Simulation summary

According to HSE06 ΔSCF on r2SCAN+rVV10 geometries, a surface Hf atom (bonded to 6 O, and to O of the adsorbate; 0.8 Å below the adsorbate-free surface's top heavy atom) beside intact adsorbed Si(OEt)4 on bare monoclinic HfO2(-111) (coverage 0.76 per nm²) (remark: its lab check passed, but had no case like this; less sure for a transition metal in a compound) has a Hf 4f7/2 chemical shift referenced to the substrate's own Hf 4f7/2 line of -0.13 eV.